First-principles data

Q: What does PBEsol give for AgTaNb2W4 (space group C2/m, no. 12)?
A: The mean atomic volume is 16.4 Å³ per atom.